First-principles data

The reaction Hf(MeCp)2Me2 → C14H19Hf* + H* (by C-H scission; Hf(MeCp)2Me2 = dimethylbis(methylcyclopentadienyl)hafnium) at a full inhibitor layer of aniline (bound by aniline → C6H6N* + ½ H2; 2.7 per nm²), less one molecule per cell, on W (110), bare (at a gas pressure of 10 Pa, in a 1.48 nm² simulation cell) was studied in transition-state theory on optB88-vdW//r2SCAN+rVV10 (remark: not checked against measurements; with estimated vibrations), where its Arrhenius parameter E_a for the rate constant from the adsorbed state at 250 °C equals 0.32 eV, its log10[k(250 °C)/s⁻¹] for the adsorbed precursor state reacting equals 8.2, its log10(k_−1/s⁻¹) for the reverse step at 250 °C equals 4.2 and its log10 γ (γ = reaction probability per collision) at 250 °C equals 0.0.